| Formula | Case | Theory | Shortest bond from adsorbate H to surface Hf [Å] | Largest change in C-H bond length on adsorption [Å] | Largest change in C-C bond length on adsorption [Å] |
|---|---|---|---|---|---|
| C2H6 adsorbed on hydroxylated m-HfO2(-111), 2.3 terminal + 2.3 bridging OH nm⁻² | adsorbed without dissociation, 0.76/nm² | r2SCAN+rVV10 | 2.58 | 0.006 | -0.001 |